Relaxed structures from a DFT study of these cases:
- W on Ga's site with added F near the interface of amorphous HfO2 on amorphous InGaZnO4
- W on Ga's site near the interface of amorphous HfO2 on amorphous InGaZnO4

They can include metastable forms and reference structures, such as a clean host or a free molecule. Learned potentials proposed many of the starting structures, and made any amorphous part.

A periodic cell (FGa19Hf40In20O160WZn20, charge +1, net moment 1 μB), relaxed in HSE06:
261
Lattice="11 0 0 0 11 0 0 0 26.3517" pbc="T T T"
O 7.889 1.047 0.053
O 6.047 8.416 0.1
In 1.714 9.337 0.222
O 4.361 5.721 0.434
O 5.193 0.091 0.489
Ga 0.864 4.34 0.723
O 3.416 8.287 0.669
In 9.538 2.136 0.876
O 10.397 5.618 0.87
Zn 5.227 2.027 0.997
O 0.186 7.98 1.132
O 7.655 9.767 1.518
Zn 6.958 7.468 1.561
O 7.178 5.407 1.664
In 4.845 9.553 1.804
In 1.89 1.036 1.901
In 9.697 9.534 1.85
O 0.749 10.289 1.861
O 0.791 2.845 1.997
O 1.83 5.367 2.003
Zn 7.258 0.577 2.053
O 3.651 2.147 2.208
Ga 8.998 5.497 2.178
In 3.61 6.605 2.163
O 8.754 7.421 2.312
O 6.6 2.401 2.382
Ga 0.632 6.772 2.47
O 9.243 0.886 2.65
O 9.243 3.664 2.592
O 5.329 7.723 2.765
O 3.22 10.435 2.821
Zn 2.943 3.78 2.886
Zn 6.174 4.205 2.856
O 1.982 7.807 3.138
O 5.86 10.817 3.404
O 4.511 4.882 3.483
Ga 1.661 9.606 3.546
O 10.447 5.915 3.629
Zn 4.258 0.929 3.686
Zn 8.167 2.446 3.793
In 0.099 3.848 3.765
O 10.249 9.268 3.916
O 1.228 0.572 4.086
In 10.188 0.343 4.546
In 9.061 7.57 4.491
O 1.985 3.956 4.59
O 7.619 5.934 4.557
In 5.758 7.07 4.694
Ga 6.827 10.31 4.849
O 3.674 6.762 5.011
O 7.217 8.568 5.007
O 10.192 2.593 5.126
O 6.831 3.199 5.054
O 8.18 0.58 5.227
O 3.769 1.678 5.399
O 2.048 9.395 5.428
In 3.616 4.747 5.561
Ga 7.243 4.75 5.913
In 2.026 0.593 6.045
Zn 5.484 2.103 6.019
Ga 2.983 7.982 6.133
O 5.987 0.047 6.346
O 5.597 5.497 6.351
O 9.901 7.471 6.429
O 10.947 10.724 6.46
Zn 0.366 8.771 6.654
O 4.702 8.469 6.755
Ga 10.665 2.982 6.855
Ga 7.785 0.952 7.038
O 0.111 4.698 7.288
O 8.338 4.86 7.4
O 1.788 7.376 7.371
O 1.048 1.893 7.537
Ga 9.806 6.01 7.487
Ga 4.838 10.147 7.451
O 3.216 4.275 7.605
O 9.242 2.131 7.735
O 6.535 2.224 7.683
Zn 5.548 6.955 7.678
O 3.112 10.743 7.703
Zn 1.73 5.57 8.067
O 8.44 10.598 8.092
In 10.42 0.344 8.386
O 7.099 7.299 8.736
Zn 2.22 2.656 8.823
O 0.637 9.508 8.782
In 7.882 3.398 8.929
O 5.646 10.425 9.074
Ga 4.341 4.46 9.191
O 4.486 6.319 9.158
O 10.324 6.49 9.241
Ga 2.373 9.952 9.211
Zn 5.627 1.409 9.335
In 7.579 9.187 9.258
O 4.078 2.618 9.526
O 6.178 4.424 9.947
Ga 10.944 8.176 9.887
O 3.67 8.757 9.866
O 2.332 5.303 10.011
O 10.299 0.788 10.349
O 7.256 1.863 10.3
Ga 3.136 6.979 10.446
O 9.324 8.811 10.421
O 2.667 0.047 10.631
In 6.317 6.529 10.55
O 1.54 2.649 10.709
O 9.015 3.865 10.655
Ga 9.651 5.59 10.733
O 1.426 7.833 10.941
O 6.336 8.911 11.032
W 4.731 9.936 11.029
O 5.114 0.671 11.366
In 8.53 0.695 11.403
Zn 0.841 0.586 11.506
In 3.427 1.942 11.524
Ga 1.68 4.314 11.549
O 8.195 6.376 11.515
Zn 6.849 3.325 11.714
O 4.533 6.688 11.726
O 0.028 5.145 11.86
O 3.482 3.993 12.083
In 8.735 8.295 12.452
In 9.827 3.261 12.621
O 4.105 9.422 12.73
O 8.934 10.283 12.737
Ga 1.199 8.275 12.841
O 0.972 10.075 12.778
O 7.959 2.104 12.926
Ga 4.442 5.289 12.896
O 10.889 1.592 13.069
O 6.162 4.525 13.102
O 10.538 7.492 13.252
O 2.783 1.256 13.351
O 2.138 6.742 13.432
F 6.428 10.709 13.41
O 1.187 3.923 13.582
O 7.201 7.675 13.629
Zn 7.665 5.833 13.741
Zn 5.688 8.769 13.795
Zn 10.411 10.726 13.874
O 9.399 4.725 13.982
Zn 2.855 10.389 14.011
Hf 0.338 5.761 14.134
Hf 1.424 2.15 14.513
Hf 7.2 1.049 14.74
O 4.314 5.603 14.714
O 1.841 8.798 14.879
O 5.51 2.318 15.172
Hf 3.092 7.258 15.348
O 8.776 10.99 15.327
O 0.527 0.328 15.476
Hf 5.644 4.291 15.464
O 4.811 8.364 15.475
O 7.337 5.229 15.639
O 8.32 2.49 15.748
O 1.712 5.758 15.814
O 2.789 2.69 15.931
O 10.975 2.824 15.88
O 10.272 6.05 15.882
O 3.11 10.867 15.988
O 5.956 10.933 15.969
Hf 9.19 4.336 16.18
Hf 9.844 1.196 16.507
Hf 4.412 1.244 16.603
Hf 1.286 9.781 16.716
O 7.554 7.863 16.945
Hf 6.006 9.15 17.056
O 2.441 7.883 17.225
O 10.812 8.278 17.156
O 5.386 4.415 17.388
Hf 0.627 6.446 17.436
Hf 1.726 3.358 17.567
O 10.878 4.365 17.66
O 10.299 10.629 17.757
O 8.318 4.672 17.956
O 5.819 1.575 18.09
O 5.16 7.545 18.069
Hf 9.021 8.72 18.143
Hf 6.771 6.152 18.192
O 9.269 1.969 18.302
O 3.426 2.308 18.332
O 7.537 10.114 18.338
O 2.142 10.308 18.398
O 2.101 5.165 18.574
O 4.886 10.097 18.562
O 0.953 1.986 18.731
Hf 3.507 8.558 19.056
Hf 5.208 3.282 19.191
Hf 9.801 3.747 19.287
O 10.587 6.199 19.322
O 8.14 7.21 19.285
Hf 9.825 0.432 19.644
Hf 6.274 0.315 19.721
Hf 2.557 0.855 19.745
O 1.656 7.803 19.741
O 5.83 5.338 19.754
O 10.003 9.156 19.918
O 6.813 2.553 20.225
O 4.545 1.31 20.427
Hf 1.36 5.8 20.378
O 8.625 4.753 20.527
O 8.138 0.096 20.718
O 0.577 0.224 20.684
O 0.377 4.08 20.73
O 4.244 7.652 20.714
O 2.965 9.957 20.659
O 9.725 2.189 20.759
O 4.149 3.87 20.817
Hf 9.255 6.628 20.946
Hf 0.796 9.152 21.074
O 2.271 2.061 21.413
O 5.998 9.976 21.469
Hf 4.658 5.759 21.6
Hf 7.506 3.606 21.782
O 0.139 7.061 21.764
Hf 0.382 2.29 21.891
O 7.958 7.841 21.884
O 2.527 5.946 21.991
Hf 4.122 2.366 22.338
O 6.493 5.263 22.309
Hf 4.186 9.25 22.277
Hf 7.909 9.8 22.33
O 2.083 8.7 22.631
O 10.097 9.594 22.553
O 4.02 0.253 22.866
O 6.16 2.459 22.919
O 8.922 5.607 22.863
O 5.091 7.425 23.123
O 8.723 2.906 23.247
O 4.145 4.314 23.223
Hf 1.529 6.971 23.449
O 0.599 0.852 23.468
O 0.407 3.428 23.55
Hf 7.242 6.764 23.579
O 8.509 0.152 23.961
O 7.271 8.809 24.086
O 3.261 2.146 24.326
Hf 9.689 4.424 24.355
Hf 10.386 10.444 24.36
O 3.96 9.291 24.525
O 6.117 0.327 24.59
Hf 7.332 1.986 24.563
O 0.081 6.039 24.586
O 2.941 6.352 24.709
Hf 4.125 0.262 24.879
O 5.89 5.872 24.901
O 0.605 8.652 24.895
Hf 1.199 2.076 25.014
Hf 3.98 4.359 25.179
O 8.493 6.382 25.256
Hf 4.563 7.432 25.31
O 8.232 3.603 25.596
O 5.548 3.099 25.763
Hf 10.157 7.296 25.85
Hf 7.268 10.026 25.775
O 10.797 0.805 25.93
O 10.729 3.336 25.945
O 9.299 9.269 25.882
O 2.241 3.707 26.016
O 2.377 0.393 26.131
Zn 6.818 4.792 26.22

A periodic cell (FGa19Hf40In20O160WZn20, net moment 2 μB), relaxed in HSE06:
261
Lattice="11 0 0 0 11 0 0 0 26.3517" pbc="T T T"
O 7.911 1.062 0.042
O 6.052 8.411 0.092
In 1.717 9.328 0.224
O 4.348 5.723 0.421
O 5.197 0.087 0.482
Ga 0.836 4.329 0.715
O 3.42 8.281 0.663
O 10.368 5.597 0.839
In 9.576 2.103 0.908
Zn 5.226 2.028 1.009
O 0.194 7.959 1.126
O 7.652 9.777 1.505
Zn 6.951 7.457 1.562
O 7.171 5.399 1.668
In 4.847 9.551 1.805
O 0.745 10.275 1.849
In 1.884 1.024 1.906
In 9.692 9.523 1.854
O 0.743 2.812 1.966
O 1.815 5.35 1.99
Zn 7.262 0.58 2.058
O 3.639 2.141 2.203
Ga 8.992 5.491 2.171
In 3.617 6.588 2.173
O 8.755 7.425 2.289
O 6.605 2.394 2.378
Ga 0.641 6.766 2.475
O 9.253 0.851 2.648
O 9.235 3.654 2.591
O 5.33 7.725 2.764
O 3.214 10.426 2.812
Zn 2.953 3.776 2.891
Zn 6.201 4.195 2.916
O 1.993 7.799 3.13
O 5.853 10.813 3.398
O 4.507 4.889 3.454
O 10.439 5.912 3.61
Ga 1.654 9.597 3.55
Zn 4.25 0.919 3.69
Zn 8.177 2.436 3.818
In 0.094 3.838 3.76
O 10.266 9.253 3.911
O 1.223 0.561 4.076
O 7.616 5.942 4.541
In 9.062 7.566 4.489
In 10.187 0.328 4.554
O 1.977 3.952 4.577
In 5.753 7.09 4.708
Ga 6.82 10.321 4.849
O 6.808 3.231 5.021
O 3.663 6.749 5.013
O 7.228 8.582 4.996
O 10.181 2.585 5.123
O 8.171 0.602 5.214
O 3.757 1.669 5.394
O 2.046 9.385 5.426
In 3.625 4.725 5.565
Ga 7.245 4.766 5.91
In 2.019 0.591 6.047
Zn 5.464 2.135 6.023
Ga 2.982 7.973 6.138
O 5.986 0.057 6.347
O 5.604 5.516 6.353
O 9.905 7.473 6.427
O 10.946 10.719 6.462
O 4.708 8.47 6.744
Zn 0.368 8.771 6.665
Ga 10.661 2.988 6.852
Ga 7.78 0.961 7.036
O 0.115 4.704 7.283
O 8.34 4.866 7.397
O 1.793 7.388 7.394
Ga 4.836 10.15 7.447
O 1.038 1.892 7.543
Ga 9.807 6.014 7.489
O 3.209 4.267 7.624
O 9.238 2.138 7.736
O 6.532 2.239 7.673
Zn 5.556 6.963 7.685
O 3.109 10.74 7.705
Zn 1.732 5.574 8.069
O 8.441 10.604 8.086
In 10.419 0.358 8.391
O 7.109 7.304 8.745
Zn 2.223 2.672 8.814
O 0.63 9.518 8.795
In 7.88 3.41 8.929
O 5.64 10.426 9.078
Ga 4.347 4.46 9.196
O 4.49 6.323 9.164
O 10.325 6.492 9.249
Ga 2.372 9.954 9.213
Zn 5.627 1.41 9.32
In 7.582 9.196 9.264
O 4.082 2.614 9.535
Ga 10.943 8.179 9.893
O 3.67 8.758 9.87
O 6.177 4.429 9.969
O 2.331 5.309 10.024
O 7.245 1.869 10.298
O 10.287 0.794 10.364
Ga 3.139 6.981 10.45
O 9.322 8.811 10.44
O 2.677 0.04 10.642
In 6.322 6.537 10.555
O 1.541 2.645 10.716
O 9.02 3.864 10.661
Ga 9.655 5.591 10.74
O 1.427 7.837 10.949
O 6.334 8.906 11.044
W 4.73 9.937 11.033
O 5.121 0.665 11.381
In 8.502 0.669 11.392
Zn 0.839 0.594 11.501
In 3.433 1.939 11.521
Ga 1.684 4.313 11.549
O 8.199 6.368 11.541
Zn 6.831 3.317 11.712
O 4.535 6.692 11.738
O 0.032 5.145 11.873
O 3.486 3.989 12.089
In 8.737 8.298 12.464
In 9.812 3.246 12.607
O 4.107 9.416 12.738
Ga 1.202 8.28 12.837
O 0.984 10.083 12.782
O 8.936 10.288 12.758
O 7.95 2.091 12.927
Ga 4.445 5.287 12.896
O 10.903 1.602 13.089
O 6.161 4.515 13.12
O 10.544 7.497 13.263
O 2.802 1.259 13.362
O 2.141 6.75 13.442
F 6.43 10.699 13.425
O 1.212 3.933 13.592
Zn 7.675 5.825 13.722
O 7.212 7.674 13.654
Zn 5.686 8.752 13.785
Zn 10.424 10.732 13.871
O 9.41 4.71 13.985
Zn 2.863 10.391 14.009
Hf 0.343 5.76 14.129
Hf 1.44 2.161 14.507
Hf 7.211 1.044 14.739
O 4.315 5.605 14.717
O 1.847 8.805 14.887
O 5.526 2.318 15.178
Hf 3.094 7.258 15.349
O 8.778 10.987 15.346
O 0.533 0.325 15.478
Hf 5.652 4.293 15.456
O 4.813 8.364 15.477
O 7.345 5.231 15.634
O 8.343 2.491 15.739
O 1.716 5.757 15.819
O 2.807 2.697 15.933
O 0.008 2.823 15.903
O 10.275 6.054 15.879
O 3.117 10.87 15.993
O 5.959 10.936 15.976
Hf 9.193 4.34 16.174
Hf 9.857 1.196 16.508
Hf 4.417 1.25 16.604
Hf 1.293 9.784 16.714
O 7.554 7.865 16.944
Hf 6.007 9.152 17.052
O 2.443 7.884 17.229
O 10.813 8.283 17.154
O 5.396 4.418 17.385
Hf 0.627 6.45 17.433
Hf 1.722 3.36 17.558
O 10.875 4.373 17.663
O 10.304 10.63 17.761
O 8.316 4.673 17.949
O 5.823 1.579 18.095
O 5.16 7.548 18.067
Hf 9.022 8.722 18.141
Hf 6.768 6.152 18.188
O 9.267 1.967 18.299
O 3.427 2.311 18.333
O 7.543 10.117 18.341
O 2.148 10.312 18.398
O 2.098 5.167 18.573
O 4.892 10.098 18.565
O 0.955 1.989 18.728
Hf 3.507 8.563 19.056
Hf 5.211 3.288 19.192
Hf 9.796 3.744 19.281
O 10.586 6.213 19.318
O 8.137 7.213 19.283
Hf 9.822 0.431 19.643
Hf 6.274 0.317 19.721
Hf 2.557 0.861 19.744
O 1.656 7.808 19.743
O 5.824 5.346 19.75
O 9.999 9.158 19.917
O 6.815 2.565 20.228
O 4.547 1.313 20.428
Hf 1.356 5.804 20.375
O 8.617 4.755 20.51
O 8.136 0.101 20.72
O 0.577 0.224 20.679
O 0.368 4.087 20.727
O 4.242 7.655 20.712
O 2.968 9.963 20.66
O 9.728 2.19 20.752
O 4.147 3.872 20.814
Hf 9.252 6.626 20.94
Hf 0.793 9.155 21.074
O 2.269 2.065 21.414
O 5.998 9.976 21.466
Hf 4.653 5.763 21.599
Hf 7.515 3.616 21.788
O 0.133 7.062 21.761
Hf 0.379 2.296 21.893
O 7.963 7.839 21.884
O 2.523 5.949 21.985
Hf 4.125 2.369 22.339
O 6.486 5.266 22.304
Hf 4.186 9.255 22.279
Hf 7.91 9.799 22.33
O 10.101 9.591 22.546
O 2.081 8.704 22.628
O 8.908 5.585 22.845
O 4.025 0.258 22.865
O 6.165 2.47 22.919
O 5.086 7.426 23.118
O 8.746 2.887 23.23
O 4.139 4.316 23.221
Hf 1.523 6.974 23.448
O 0.594 0.852 23.459
O 0.415 3.431 23.546
Hf 7.234 6.764 23.579
O 8.513 0.147 23.954
O 7.262 8.814 24.078
O 3.257 2.148 24.322
Hf 9.681 4.426 24.351
Hf 10.388 10.436 24.36
O 3.965 9.296 24.52
O 6.122 0.337 24.589
Hf 7.35 1.986 24.556
O 0.074 6.039 24.574
O 2.935 6.356 24.7
Hf 4.128 0.266 24.883
O 5.886 5.877 24.899
O 0.606 8.647 24.89
Hf 1.195 2.069 25.009
Hf 3.962 4.358 25.178
O 8.492 6.4 25.23
Hf 4.561 7.431 25.313
O 8.188 3.64 25.54
O 5.521 3.103 25.772
Hf 10.154 7.292 25.847
Hf 7.267 10.03 25.774
O 10.809 0.784 25.922
O 10.7 3.315 25.928
O 9.298 9.266 25.873
O 2.217 3.71 26.004
O 2.381 0.389 26.124
Zn 6.774 4.778 26.239
